Calculated properties

At the DFT (r2SCAN) level, Mg2GaO2(BO3) (Pbam) shows a Ga 4s orbital occupancy per atom of 0.5, a centroid of the occupied Ga 4s PDOS (E_VBM = 0) of -5.30 eV, a Ga 4p orbital occupancy per atom of 0.8, a centroid of the occupied Ga 4p PDOS (E_VBM = 0) of -3.35 eV, a B 2p orbital occupancy per atom of 1.0 and a centroid of the occupied B 2p PDOS (E_VBM = 0) of -4.42 eV.
At the DFT (r2SCAN) level, Sr2PdAg3 (Pmm2, #25) shows a Pd 4d orbital occupancy per atom of 9.7, a DOS-weighted average of E − EF over occupied Pd 4d states of -2.24 eV, an Ag 4d orbital occupancy per atom of 9.9 and a DOS-weighted average of E − EF over occupied Ag 4d states of -4.84 eV.
At the DFT (r2SCAN) level, Ta5W4Ru (P4/mmm, #123) shows a Ta 5d orbital occupancy per atom of 3.9, a DOS-weighted average of E − EF over occupied Ta 5d states of -2.45 eV, a W 5d orbital occupancy per atom of 5.0, a DOS-weighted average of E − EF over occupied W 5d states of -2.17 eV, a Ru 4d orbital occupancy per atom of 7.3 and a DOS-weighted average of E − EF over occupied Ru 4d states of -3.22 eV.
At the DFT (r2SCAN) level, SrMgIn2 (Pnma, #62) shows an In 5s orbital occupancy per atom of 1.4, a DOS-weighted average of E − EF over occupied In 5s states of -5.78 eV, an In 5p orbital occupancy per atom of 2.8 and a DOS-weighted average of E − EF over occupied In 5p states of -2.40 eV.
According to r2SCAN+rVV10, C14H10ClNO2 (Cc) has a C 2p orbital occupancy per atom of 2.7, a centroid of the occupied C 2p PDOS (E_VBM = 0) of -5.10 eV, a H 1s orbital occupancy per atom of 0.7, a centroid of the occupied H 1s PDOS (E_VBM = 0) of -5.96 eV, an O 2p orbital occupancy per atom of 4.5 and a centroid of the occupied O 2p PDOS (E_VBM = 0) of -4.25 eV.
At the DFT (r2SCAN) level, Sc6P3Se2S (C2/m, #12) shows a S 3p orbital occupancy per atom of 4.9 and a DOS-weighted average of E − EF over occupied S 3p states of -5.02 eV.
According to DFT (r2SCAN), Sr6Os2ON6 (R-3) has an Os 5d orbital occupancy per atom of 5.9, a DOS-weighted average of E − EF over occupied Os 5d states of -4.36 eV, an O 2p orbital occupancy per atom of 5.4, a DOS-weighted average of E − EF over occupied O 2p states of -3.65 eV, a N 2p orbital occupancy per atom of 4.3 and a DOS-weighted average of E − EF over occupied N 2p states of -3.83 eV.
According to r2SCAN+U, Rb2PuTa2O7 (I4/mmm, #139) has a Rb 4p orbital occupancy per atom of 5.9, a DOS-weighted average of E − EF over occupied Rb 4p states of -13.12 eV, a Pu 6d orbital occupancy per atom of 0.9, a DOS-weighted average of E − EF over occupied Pu 6d states of -6.59 eV, a Pu 5f orbital occupancy per atom of 5.5 and a DOS-weighted average of E − EF over occupied Pu 5f states of -1.56 eV.
At the DFT (r2SCAN) level, CoIr (C2/m) shows a Co 3d orbital occupancy per atom of 7.7, a DOS-weighted average of E − EF over occupied Co 3d states of -2.68 eV, an Ir 5d orbital occupancy per atom of 7.9 and a DOS-weighted average of E − EF over occupied Ir 5d states of -3.78 eV.
According to DFT (r2SCAN), Ni6GeSb (Pmm2) has a Sb 5s orbital occupancy per atom of 1.5, a DOS-weighted average of E − EF over occupied Sb 5s states of -11.37 eV, a Sb 5p orbital occupancy per atom of 3.6 and a DOS-weighted average of E − EF over occupied Sb 5p states of -5.49 eV.
At the r2SCAN+U level, TlPuV2O8 (C2/m, #12) shows a Tl 6s orbital occupancy per atom of 1.9, a centroid of the occupied Tl 6s PDOS (E_VBM = 0) of -1.97 eV, a Tl 6p orbital occupancy per atom of 0.4, a centroid of the occupied Tl 6p PDOS (E_VBM = 0) of -2.58 eV, a Pu 6d orbital occupancy per atom of 1.5 and a centroid of the occupied Pu 6d PDOS (E_VBM = 0) of -3.43 eV.
According to r2SCAN+rVV10, Ba6AsP3 (R3, #146) has a P 3p orbital occupancy per atom of 5.0 and a centroid of the occupied P 3p PDOS (E_VBM = 0) of -0.63 eV.
At the r2SCAN+rVV10 level, Y4NiTeSe2 (P2/m, #10) shows an Y 4d orbital occupancy per atom of 2.1, a DOS-weighted average of E − EF over occupied Y 4d states of -2.72 eV, a Ni 3d orbital occupancy per atom of 8.9, a DOS-weighted average of E − EF over occupied Ni 3d states of -1.81 eV, a Te 5s orbital occupancy per atom of 1.6 and a DOS-weighted average of E − EF over occupied Te 5s states of -12.62 eV.
According to DFT (r2SCAN), V4Ni2P3 (Amm2, #38) has a V 3d orbital occupancy per atom of 4.1, a DOS-weighted average of E − EF over occupied V 3d states of -2.32 eV, a Ni 3d orbital occupancy per atom of 8.8, a DOS-weighted average of E − EF over occupied Ni 3d states of -2.85 eV, a P 3p orbital occupancy per atom of 3.8 and a DOS-weighted average of E − EF over occupied P 3p states of -5.47 eV.
At the r2SCAN+rVV10 level, Ba3TaAs3O (Pnma) shows an As 4p orbital occupancy per atom of 4.4, a centroid of the occupied As 4p PDOS (E_VBM = 0) of -1.29 eV, an O 2p orbital occupancy per atom of 4.9 and a centroid of the occupied O 2p PDOS (E_VBM = 0) of -4.68 eV.
At the DFT (r2SCAN) level, ScNb2C3 (Pnma, #62) shows a Sc 3d orbital occupancy per atom of 1.9, a Nb 4d orbital occupancy per atom of 3.8, a C 2p orbital occupancy per atom of 3.3 and a DOS-weighted average of E − EF over occupied C 2p states of -3.53 eV.